Computed values

At the PBEsol on HSE06 geometries level, Ag on Zr's site in monoclinic ZrO2 in P21/c (charge 0, spin 1/2, about C1 symmetry, nucleus: O with 2 Zr at 2.08 to 2.12 Å and 1 O at 2.36 Å, with the most spin) (remark: a lower, rearranged state exists) shows a ¹⁷O isotropic hyperfine coupling constant of -24.1 MHz, a uniaxial hyperfine constant b of the oxygen-17 nucleus (A∥ = a + 2b) of -93.2 MHz, a ¹⁷O quadrupole coupling constant of -9.85 MHz and a spin density integrated over the atom's Voronoi cell of 0.626 electrons.
At the DD-PBE0 on HSE06 geometries level, a Mn-for-Ti substitution in anatase (titania) (charge +1, spin 2, about Cs symmetry, nucleus: O with 1 Mn at 1.90 Å and 2 Ti at 1.94 to 1.99 Å, 1.9 Å from the atom with the most spin) (remark: a lower, rearranged state exists; a state with opposed spins is lower; the ground state is unsure) shows a ¹⁷O isotropic hyperfine coupling constant of -0.11 MHz, a uniaxial hyperfine constant b of the oxygen-17 nucleus (A∥ = a + 2b) of -2.62 MHz, a ¹⁷O quadrupole coupling constant of 2.88 MHz and a spin density integrated over the atom's Voronoi cell of 0.027 electrons.
According to DD-PBE0 on HSE06 geometries, the complex formed by an Y-for-Hf substitution and a Sr-for-Hf substitution in ferroelectric orthorhombic hafnia (charge 0, spin 1/2, about C1 symmetry, nucleus: O with 2 Hf at 2.10 to 2.12 Å, 1 O at 2.33 Å and 1 Sr at 2.47 Å, with the most spin) (remark: a lower, rearranged state exists; the electron may be partly the host's own) has a ¹⁷O isotropic hyperfine coupling constant of -46.4 MHz, a uniaxial hyperfine constant b of the oxygen-17 nucleus (A∥ = a + 2b) of -106 MHz, a ¹⁷O quadrupole coupling constant of -11.7 MHz and a spin density integrated over the atom's Voronoi cell of 0.684 electrons.
At the DD-PBE0 on HSE06 geometries level, the complex formed by a Hf-for-Al substitution and a Ge-for-Al substitution in alpha-aluminum oxide (charge -1, spin 1/2, about C3 symmetry, nucleus: O with 3 Al at 1.81 to 1.91 Å and 1 Ge at 2.01 Å, 2.01 Å from the atom with the most spin, mean of 3 alike) shows a ¹⁷O isotropic hyperfine coupling constant of -46.1 MHz, a uniaxial hyperfine constant b of the oxygen-17 nucleus (A∥ = a + 2b) of -10.5 MHz, a ¹⁷O quadrupole coupling constant of -2.00 MHz and a spin density integrated over the atom's Voronoi cell of 0.065 electrons.
According to DFT-HSE06, a Mg-for-Ge substitution in quartz-type germania (charge +2, spin 2, about C1 symmetry, nucleus: O with 1 Ge at 1.80 Å, with the most spin) (remark: a lower, rearranged state exists; the ground state is unsure) has a ¹⁷O isotropic hyperfine coupling constant of -16.4 MHz, a uniaxial hyperfine constant b of the oxygen-17 nucleus (A∥ = a + 2b) of -33.2 MHz, a ¹⁷O quadrupole coupling constant of -14.5 MHz, a quadrupole asymmetry parameter of 0.82, a spin density integrated over the atom's Voronoi cell of 1.041 electrons and a s-orbital spin population in the atom's PAW sphere of 0.016 electrons.
At the PBEsol on HSE06 geometries level, Ga on In's site next to Ga on In's site in bixbyite In2O3 in Ia-3 (charge +1, spin 1/2, on the In site with 6 O at a mean 2.18 Å and the In site with 6 O at a mean 2.19 Å, about C1 symmetry, nucleus: O with 1 Ga at 2.08 Å and 2 In at 2.19 to 2.31 Å, with the most spin) shows a ¹⁷O isotropic hyperfine coupling constant of -24.7 MHz, a uniaxial hyperfine constant b of the oxygen-17 nucleus (A∥ = a + 2b) of -86.4 MHz, a ¹⁷O quadrupole coupling constant of -7.49 MHz and a spin density integrated over the atom's Voronoi cell of 0.586 electrons.
At the PBEsol on HSE06 geometries level, S on O's site next to Zr on Si's site in alpha-quartz SiO2 in P3221 (charge -1, spin 1/2, about C1 symmetry, nucleus: O with 1 Si at 1.58 Å and 1 Zr at 1.99 Å, 1.99 Å from the atom with the most spin) shows a ¹⁷O isotropic hyperfine coupling constant of 1.73 MHz, a uniaxial hyperfine constant b of the oxygen-17 nucleus (A∥ = a + 2b) of -3.23 MHz, a ¹⁷O quadrupole coupling constant of -2.18 MHz and a spin density integrated over the atom's Voronoi cell of 0.048 electrons.
According to DD-PBE0 on HSE06 geometries, Fe on Ga's site next to N on O's site in β-Ga2O3 in C2/m (charge +1, spin 5/2, on the Ga site with 6 O at a mean 2.00 Å and the O site with 3 Ga at a mean 1.87 Å, about Cs symmetry, nucleus: O with 3 Ga at 1.87 to 2.09 Å and 1 Fe at 2.01 Å, 2.01 Å from the atom with the most spin) has a ¹⁷O isotropic hyperfine coupling constant of -10.7 MHz, a uniaxial hyperfine constant b of the oxygen-17 nucleus (A∥ = a + 2b) of -3.19 MHz, a ¹⁷O quadrupole coupling constant of -2.59 MHz and a spin density integrated over the atom's Voronoi cell of 0.103 electrons.
According to PBEsol on HSE06 geometries, a vanadium-for-Ti substitution in antiferrodistortive STO (charge 0, spin 1/2, about C1 symmetry, nucleus: O with 1 Ti at 1.89 Å, 1 V at 1.99 Å and 2 Sr at 2.68 to 2.74 Å, 1.99 Å from the atom with the most spin, mean of 2 alike) (remark: some of the distortion may be the host's own) has a ¹⁷O isotropic hyperfine coupling constant of 3.61 MHz, a uniaxial hyperfine constant b of the oxygen-17 nucleus (A∥ = a + 2b) of -1.62 MHz, a ¹⁷O quadrupole coupling constant of -1.48 MHz and a spin density integrated over the atom's Voronoi cell of 0.011 electrons.
At the PBEsol on HSE06 geometries level, Co on Mg's site in MgO in Fm-3m (charge 0, spin 3/2, about D2h symmetry, nucleus: O with 5 Mg at 2.08 to 2.10 Å and 1 Co at 2.13 Å, 2.13 Å from the atom with the most spin, mean of 4 alike) (remark: a mean over unlike nuclei or directions; another electronic state than HSE06's) shows a ¹⁷O isotropic hyperfine coupling constant of -12.7 MHz, a uniaxial hyperfine constant b of the oxygen-17 nucleus (A∥ = a + 2b) of -3.32 MHz, a ¹⁷O quadrupole coupling constant of -1.43 MHz and a spin density integrated over the atom's Voronoi cell of 0.066 electrons.
At the PBEsol on HSE06 geometries level, a Co-for-Y substitution in cubic yttria (charge +2, spin 3, on the Y site with 6 O at a mean 2.28 Å, about C1 symmetry, nucleus: O with 4 Y at 2.20 to 2.37 Å, 5.39 Å from the atom with the most spin) (remark: a lower, rearranged state exists) shows a ¹⁷O isotropic hyperfine coupling constant of -1.45 MHz, a uniaxial hyperfine constant b of the oxygen-17 nucleus (A∥ = a + 2b) of -2.53 MHz, a ¹⁷O quadrupole coupling constant of 1.17 MHz and a spin density integrated over the atom's Voronoi cell of 0.101 electrons.
At the r²SCAN on HSE06 geometries level, the complex formed by a Ta-for-Hf substitution and a Sr-for-Hf substitution in HfZrO$_{4}$ (HZO) in Pc (polar orthorhombic phase, Hf and Zr in alternate (001) planes, charge -2, spin 1/2, about C1 symmetry, nucleus: O with 2 Zr at 2.09 to 2.12 Å, 1 Ta at 2.14 Å and 1 Sr at 2.33 Å, 2.14 Å from the atom with the most spin) (remark: in a test radical the isotropic part was over 25% off the all-electron value) shows a ¹⁷O isotropic hyperfine coupling constant of -1.94 MHz and a uniaxial hyperfine constant b of the oxygen-17 nucleus (A∥ = a + 2b) of -3.39 MHz.